HgZnS2 (space group P3m1) | GLLB-SC | effective mass of electrons: 0.11 mₑ
hexagonal lithium iodide (space group P63mc), -2.25% biaxial strain in the (0001) plane, other dimensions held | DFT-PBE | effective mass of electrons: 0.34 mₑ
Sr3Hf2SnO9 (space group P4/mmm) | DFT-PBEsol | effective mass of electrons: 0.42 mₑ
tetragonal lanthanum tantalate (space group P-4m2), on the lattice of LuTaO4 | DFT-PBE | effective mass of electrons: 0.79 mₑ
orthorhombic silicon diselenide (space group Ibam), +1.5% biaxial strain in the (100) plane | r2SCAN+D3(BJ) | effective mass of electrons: 0.70 mₑ
GeCO4 (space group F-43m) | MS2 | effective mass of electrons: 0.51 mₑ
monoclinic ordered GeS0.2Te0.8 (space group Cm) | DFT-PBE | effective mass of electrons: 0.22 mₑ
Pb3ZrTi2O9 (space group Cmmm), at 8 GPa | DFT-r2SCAN | effective mass of electrons: 0.72 mₑ
monoclinic PtSnS2Se2 (space group Pm) | optB86b-vdW | effective mass of electrons: 0.69 mₑ
trigonal ordered In0.5Ga0.5S0.25Se0.75 (space group P3m1), +2% biaxial strain in the (0001) plane, other dimensions held | DFT-PBEsol | effective mass of electrons: 0.11 mₑ
tetragonal CaTiO3 (space group I4/mcm), -3% uniaxial strain along [110], other dimensions held | DFT-r2SCAN (remark: doubtful) | effective mass of electrons: 0.90 mₑ
ZrSn4S10 (space group P-3m1) | PBE+D3(BJ) | effective mass of electrons: 0.59 mₑ
CdZn4S5 (space group R3m), +4.5% shear strain between [0001] and [1-100] | DFT-PBEsol | effective mass of electrons: 0.16 mₑ
Sc5In3N8 (space group Pmm2), +0.8% uniaxial strain along [010] | PW91 | effective mass of electrons: 0.34 mₑ
tetragonal ordered NaTa0.5Nb0.5O3 (space group P4/mmm) | DFT-PBEsol (remark: doubtful) | effective mass of electrons: 0.39 mₑ
trigonal Al3As2Sb (space group P3m1), on the lattice of Ga3As2Sb | DFT-PBEsol | effective mass of electrons: 0.33 mₑ
trigonal ordered WS1.5Te0.5 (space group P3m1), -3.6% uniaxial strain along [1-100] | PBE+D3(BJ) | effective mass of electrons: 0.50 mₑ
GeSc2Se2Te2 (space group Imm2), -1.2% uniaxial strain along [001] | DFT-PBE | effective mass of electrons: 0.45 mₑ
Y2HfSiO7 (space group Cm), +1% uniaxial strain along [001], other dimensions held | DFT (LDA) | effective mass of electrons: 0.48 mₑ
monoclinic ordered Mg0.25Cd0.5Zn0.25S (space group Pm), +2.4% biaxial strain in the (001) plane | DFT (LDA) | effective mass of electrons: 0.16 mₑ
cubic CdLi6Cl8 (space group Fm-3m) | rSCAN | effective mass of electrons: 0.46 mₑ
B4N3As (space group P-6m2) | PBE+D3(BJ) | effective mass of electrons: 0.08 mₑ
monoclinic AlGa2BN4 (space group Cm) | DFT-PBE | effective mass of electrons: 0.31 mₑ
tetragonal Lu2MgO4 (space group I4/mmm) | rSCAN (remark: doubtful) | effective mass of electrons: 0.51 mₑ